DFT results

Within hybrid DFT (HSE06), a neutral missing cesium atom (next to 3 Br and 3 Cl) in Cs3ClBr2 in P-3m1, trigonal (supercell of 24 atoms) is found to have a net spin moment of the cell of 1 μB and a largest spin moment on one atom of 0.224 μB.
CdCrF6 in R-3 was studied in DFT-LDA, where its largest spin moment on one atom equals 1.998 μB.
Within DFT (r2SCAN), a neutral Nb-on-Mo antisite (site 3 of 6) in TiNbMo14 in Cmmm (32-atom cell) is found to have a mean outward shift of the defect site's first shell of neighbours of 0.023 Å and a largest shift of a host atom of 0.041 Å.
InAg2CuP2O8 in C2/m, monoclinic was studied in DFT (PBEsol), where its formation energy equals -1.54 eV/atom.